Calculations on CsZnP (P-6m2) with r²SCAN yield a formation energy of -0.54 eV/atom.